Computed values

Co1 Fe1 O8 P2 [P2_1/m]
functional: r²SCAN+U
electron effective mass: 21.00 mₑ

I4 Mg1 Ti1 [P2/m]
functional: r²SCAN+U+rVV10
electron effective mass: 5.00 mₑ

K3NaPa2Se6 [C2/m]
functional: r²SCAN+rVV10
electron effective mass: 17.00 mₑ

Br1 Hg1 I1 O2 Pb2 [Cm]
functional: r²SCAN+rVV10
electron effective mass: 0.51 mₑ

K1 Rb1 Se3 [Cmc2_1]
functional: r²SCAN+rVV10
electron effective mass: 0.52 mₑ

B36 C1 Si9 Y2 [Cm]
functional: r²SCAN
electron effective mass: 0.58 mₑ

Bi1 O4 Y1 [P2/c]
functional: r²SCAN
electron effective mass: 0.42 mₑ

Ba2 Na1 O6 Pu1 [Fm-3m]
functional: r²SCAN
electron effective mass: 23.00 mₑ